compound & space group & theory & result \\
\hline
Tl3WO3F3 & Cm, No. 8 & r2SCAN+rVV10 & ΔEf -2.10 eV atom⁻¹ \\
Sr2TaO3N & Cmcm, No. 63 & r2SCANh & calculated smallest valence-to-conduction band separation at the same k-point 2.00 eV; calculated band gap with SOC 1.98 eV; volumetric mass density 6.76 g/cm³; decomposition energy ΔEd (compound minus competing phases) -32 meV/atom \\